HfZr3CN3 in Amm2, neutral N interstitial, 32-atom cell
functional: optB86b-vdW
density of states within about 0.4 eV of the Fermi level: 0.259 states/eV per atom

Heusler Ru2FeSn, neutral Sn_Ru defect, 32-atom cell
functional: GGA-PBEsol
density of states within about 0.4 eV of the Fermi level: 0.693 states/eV per atom
spin polarisation near the Fermi level: -3.28 %
net spin moment of the cell: 33.41 μB
largest spin moment on one atom: 3.057 μB

trigonal AuZnGa in P31m, Cu_Au defect (next to 6 Ga and 3 Zn), 1 in 9
functional: GGA-PBEsol
density of states within about 0.4 eV of the Fermi level: 0.279 states/eV per atom

ZrN in Cmcm, C substituting for N, under -1.5% of biaxial strain in the (11-20) plane, 25% C
functional: r²SCAN
density of states within about 0.4 eV of the Fermi level: 0.243 states/eV per atom

monoclinic CoCuTe4 in P21/c
functional: GGA-PBEsol
density of states within about 0.4 eV of the Fermi level: 0.416 states/eV per atom

rhombohedral TiHfCN in R3m, neutral V_C defect, 28-atom cell
functional: MS2
density of states within about 0.4 eV of the Fermi level: 0.301 states/eV per atom

orthorhombic CaZn2Cu3 in Cmmm
functional: r²SCAN
density of states within about 0.4 eV of the Fermi level: 0.418 states/eV per atom

orthorhombic MoSn3O8 in Cmmm
functional: GGA-PBEsol
density of states within about 0.4 eV of the Fermi level: 0.259 states/eV per atom
spin polarisation near the Fermi level: 33.70 %
shear modulus (Hill average): 87.21 GPa
Young's modulus (Hill average): 226.6 GPa
largest spin moment on one atom: 0.681 μB

trigonal TiNbAlC in P-3m1, neutral V_C defect (next to 6 Ti), 32-atom cell
functional: revPBE
density of states within about 0.4 eV of the Fermi level: 0.440 states/eV per atom

tetragonal FeS in P4/nmm, neutral V_S defect, 32-atom cell
functional: PBE+D3(BJ)
density of states within about 0.4 eV of the Fermi level: 0.629 states/eV per atom
spin polarisation near the Fermi level: -11.59 %
net spin moment of the cell: 4.46 μB
largest spin moment on one atom: 1.525 μB

orthorhombic PdGe(010) surface, 5.3 Å film
functional: GGA-PBEsol
density of states within about 0.4 eV of the Fermi level: 0.447 states/eV per atom

Nb2CAs MAX phase, O_C defect, 1 in 8
functional: GGA-PBEsol
density of states within about 0.4 eV of the Fermi level: 0.401 states/eV per atom